| crystal | space group | method | result |
|---|---|---|---|
| SrTiF6 | R-3m | r²SCAN | energy separation ΔE to the next valence band 0.45 eV |
| monoclinic Pd4Ba3Ge2 | C2/m, no. 12 | r²SCAN | absorptive part of the interband relative permittivity at 3 eV 7.5; absorptive part of the interband relative permittivity at 5 eV 5.8 |
| rhombohedral antimony | - | r2SCAN+rVV10 | lightness in the CIE L*a*b* color space 89; CIELAB a* -2; b* -3; C* (CIELAB color) 4 |
| trigonal BaZnS2O8 | P-3, no. 147 | r²SCAN | formation enthalpy -2.00 eV atom⁻¹ |
| tetragonal PaNa4O5 | I4/m, no. 87 | r²SCAN | DOS at the Fermi level 0.51 per eV per atom |
| tetragonal Al3SrGe | I4mm, no. 107 | r²SCAN | electric field gradient V_zz at Sr 0.21 ×10²¹ V/m²; asymmetry parameter η of the Sr EFG tensor 0.00; Sr quadrupolar coupling constant C_Q (absolute value) 1.53 MHz; highest ν_NQR(Sr) 0.255 MHz; electric field gradient V_zz at Ge 1.60 ×10²¹ V/m²; asymmetry parameter η of the Ge EFG tensor 0.00 |
| orthorhombic MoNbB2 | Pmc2_1, no. 26 | r²SCAN | shear modulus 188 GPa; elastic modulus (E) 466 GPa; transverse contraction ratio 0.24; density 8.05 g/cm3; modulus of hydrostatic compression 297 GPa; universal anisotropy factor A_U 0.16 |
| La2Ir3Ge5 | Ibam | r²SCAN | per-atom electron population of the occupied La(5d) states 2.2; mean energy of the filled lanthanum 5d states measured from the Fermi level -2.96 eV; per-atom electron population of the occupied La(4f) states 0.2; mean energy of the filled lanthanum 4f states measured from the Fermi level -2.04 eV; per-atom electron population of the occupied Ir(5d) states 8.0; mean energy of the filled iridium 5d states measured from the Fermi level -3.08 eV |
| monoclinic Mn2Cr3V | Cm, no. 8 | r²SCAN | mean Bader basin volume V_Bader of V 12.0 Å^3; mean Bader basin volume V_Bader of Cr 13.5 Å^3; mean Bader basin volume V_Bader of Mn 14.1 Å^3 |
| trigonal IrFeBiO6 | P-31c, no. 163 | r²SCAN | site-averaged Fe spin moment (incl. induced contributions) 5.56 Bohr magnetons |
| monoclinic Mg2CuRb3Br9 | C2/m, no. 12 | r2SCAN+rVV10 | DOS effective mass m_d* of the conduction band 1.3 mₑ; effective DOS N_c (T = 300 K) 3.8e+19 per cm³; energy offset of the next same-spin conduction band 0.16 eV; hole effective mass m_h* 1.7 mₑ; m_h* (DOS) 3.5 mₑ; valence-band effective DOS at 300 K 1.7e+20 per cm³ |
| cubic Al16Os7Sc6 | Fm-3m, no. 225 | r²SCAN | DOS at the Fermi level 0.44 per eV per atom |
| trigonal CuPtSr6 | P-31c, no. 163 | r²SCAN | density of states at the Fermi level with spin-orbit coupling 0.56 per eV per atom |
| monoclinic BiSr2SbO6 | P2_1/c, no. 14 | r2SCAN + SOC | valence-band spin-splitting energy 0.00 meV; VB spin-splitting coefficient α 0.00 eV Å; conduction-band spin splitting 0.00 meV; linear spin-splitting coefficient of the conduction band 0.00 eV Å |
| orthorhombic Pd4Sc3Y2Si6 | Immm, no. 71 | r²SCAN | DOS at the Fermi level 0.29 per eV per atom |
| trigonal IrRbPoO6 | P312, no. 149 | r²SCAN | abs(m_spin) on Ir (SOC) 0.80 Bohr magnetons |